First-principles data

| crystal | symmetry | theory | result |
|---|---|---|---|
| rubidium protactinium tungsten oxide (RbPaWO6) | Imma | DFT-r2SCAN | electron effective mass along a 0.61 mₑ; effective electron mass in the c direction 1.2 mₑ; me* along b 2.3 mₑ |
| potassium lead oxide (K2PbO2) | P-1 | DFT-r2SCAN | me* (7° from [01−1]) 0.52 mₑ; me* at 28° from the (100) plane normal 1.1 mₑ; me* (9° from [111]) 1.5 mₑ |
| potassium aluminum fluoride (KAlF4) | P4/mbm | DFT-r2SCAN | effective mass of conduction electrons within the a–b plane 0.55 mₑ; effective electron mass in the c direction 0.55 mₑ |
| NiO12Ra2Te3 | R-3m | r2SCAN+U | effective mass of conduction electrons within the a–b plane 0.40 mₑ; effective electron mass in the c direction 0.38 mₑ |
| BaY2Te4 | Pnma | r2SCAN+rVV10 | me* along b 0.25 mₑ; effective electron mass in the c direction 0.64 mₑ; electron effective mass along a 1.1 mₑ |
| potassium lithium neptunium oxide (K3LiNp2O6) | C2/m | DFT-r2SCAN | electron effective mass along a 15 mₑ; me* along b 37 mₑ |
| Cl6SSr4 | P42/nmc | r2SCAN+rVV10 | effective mass of conduction electrons within the a–b plane 0.46 mₑ; effective electron mass in the c direction 0.40 mₑ |
| barium manganese nitride (Ba2MnN3) | Cmce | DFT-r2SCAN | effective electron mass in the c direction 1.1 mₑ; electron effective mass along a 2.2 mₑ; me* along b 3.4 mₑ |
| Sc7CBr12 | R3 | r2SCAN+rVV10 | effective mass of conduction electrons within the a–b plane 12 mₑ; effective electron mass in the c direction 8.5 mₑ |
| AsCl5 | Pmmn | r2SCAN+rVV10 | me* along b 0.58 mₑ; electron effective mass along a 0.70 mₑ; effective electron mass in the c direction 3.0 mₑ |
| AsCdISr | R-3m | r2SCAN+rVV10 | effective mass of conduction electrons within the a–b plane 0.11 mₑ |
| strontium magnesium cobalt oxide (SrMg14CoO16) | Pmmm | r2SCAN+U | me* along b 45 mₑ |
| indium iodide (InI) | Cmcm | r2SCAN+rVV10 | effective electron mass in the c direction 0.16 mₑ; electron effective mass along a 0.23 mₑ; me* along b 0.55 mₑ |
| aluminum selenide (AlSe) | R-3m | r2SCAN+rVV10 | effective mass of conduction electrons within the a–b plane 0.51 mₑ; effective electron mass in the c direction 0.37 mₑ |
| lithium barium scandium bromide (LiBaScBr6) | P-31c | r2SCAN+rVV10 | effective mass of conduction electrons within the a–b plane 16 mₑ; effective electron mass in the c direction 12 mₑ |
| B12BaH12 | P31c | DFT-r2SCAN | effective mass of conduction electrons within the a–b plane 1.1 mₑ; effective electron mass in the c direction 0.92 mₑ |
| Ca4GeN4 | P21/c | DFT-r2SCAN | effective electron mass at 12° to the c direction 0.35 mₑ; me* along b 0.43 mₑ; me* at 12° from the (100) plane normal 0.48 mₑ |
| NaLiPdF5 | C2/c | DFT-r2SCAN | conduction-band effective mass at 3° from the a axis 24 mₑ |
| Tl2InGaTe4 | I-42m | r2SCAN+rVV10 | effective mass of conduction electrons within the a–b plane 0.22 mₑ; effective electron mass in the c direction 0.15 mₑ |
| sodium lithium iridium hydride (Na2LiIrH6) | P-3m1 | DFT-r2SCAN | effective mass of conduction electrons within the a–b plane 0.62 mₑ; effective electron mass in the c direction 0.55 mₑ |
| monoclinic BiCrO3 | - | r2SCAN+U | conduction-band effective mass at 32° from the a axis 0.29 mₑ; me* along b 0.42 mₑ; effective electron mass at 32° to the ab-plane normal 0.64 mₑ |
| gold indium selenide (AuInSe2) | P42/m | r2SCAN+rVV10 | effective mass of conduction electrons within the a–b plane 0.74 mₑ; effective electron mass in the c direction 0.69 mₑ |
| CsYbI3 | Pnma | r2SCAN+rVV10 | me* along b 0.45 mₑ; effective electron mass in the c direction 0.82 mₑ; electron effective mass along a 0.84 mₑ |
| HfP2S6 | R3 | r2SCAN+rVV10 | effective mass of conduction electrons within the a–b plane 1.3 mₑ; effective electron mass in the c direction 4.3 mₑ |
| LiBaZr2F11 | I4/m | DFT-r2SCAN | effective mass of conduction electrons within the a–b plane 33 mₑ |
| gadolinium yttrium sulfide (GdY3S6) | P21/m | DFT-r2SCAN | me* along b 0.44 mₑ; effective electron mass at 2° to the ab-plane normal 0.99 mₑ; conduction-band effective mass at 2° from the a axis 2.1 mₑ |
| AsNaNiO4 | R-3 | r2SCAN+U | effective mass of conduction electrons within the a–b plane 0.42 mₑ; effective electron mass in the c direction 0.55 mₑ |
| AgF12P2 | P-1 | r2SCAN+rVV10 | me* at 5° from b 14 mₑ |
| thallium chromium tin bromide (TlCrSnBr6) | P312 | r2SCAN+U+rVV10 | effective mass of conduction electrons within the a–b plane 3.6 mₑ; effective electron mass in the c direction 3.1 mₑ |
| potassium yttrium cadmium bromide (KYCdBr6) | P-31c | r2SCAN+rVV10 | effective mass of conduction electrons within the a–b plane 0.71 mₑ; effective electron mass in the c direction 8.5 mₑ |
| Li2MnP2O7 | P21/c | r2SCAN+U | effective electron mass at 16° to the ab-plane normal 0.52 mₑ; me* along b 0.53 mₑ; conduction-band effective mass at 16° from the a axis 0.56 mₑ |
| Cl4FK2Ti | P4/mmm | r2SCAN+U+rVV10 | effective electron mass in the c direction 3.4 mₑ |